First-principles data

Calculations on Cr2O3 (R-3c) (temperature: 300, grain: 20) with DFT (PBEsol) yield a four-phonon scattering fraction for heat-carrying phonons at 300 K (BTE, PBEsol) of 2.4 % and a thermal-conductivity-weighted median phonon mean free path Λ_50 at 300 K (Boltzmann transport, PBEsol) of 55.3 nm.
Calculations on Rh3Fe2LiO8 (P4_332, No. 212) (temperature: 300, grain: 50) with DFT (PBEsol) yield a four-phonon scattering fraction for heat-carrying phonons at 300 K (BTE, PBEsol) of 5.2 % and a thermal-conductivity-weighted median phonon mean free path Λ_50 at 300 K (Boltzmann transport, PBEsol) of 194.4 nm.